Task: estimate the MACE-MPA-0 (machine-learned potential) result for tetragonal Ge2LaMg in P4/mmm, no. 123.
Answer: frequency of the lowest Γ-point optical mode (negative values denote imaginary frequencies) 45.40 cm-1

Task: estimate the PET-OMat-S (machine-learned potential) result for trigonal ordered Ga2.5Al0.5NP2 in P3m1, no. 156 (same cell size and shape as Ga5AlN2As4).
Answer: frequency of the lowest Γ-point optical mode (negative values denote imaginary frequencies) 49.94 cm-1

Task: estimate the HSE06 result for orthorhombic P2Sc3Se in Immm, no. 71.
Answer: frequency of the lowest Γ-point optical mode (negative values denote imaginary frequencies) 128.8 cm-1

Q: What does PET-MAD-S 1.6 (machine-learned potential) give for orthorhombic GaLi2 in Cmcm, no. 63 (+2% strain applied along the [010] axis)?
A: The frequency of the lowest Γ-point optical mode (negative values denote imaginary frequencies) is 81.28 cm-1.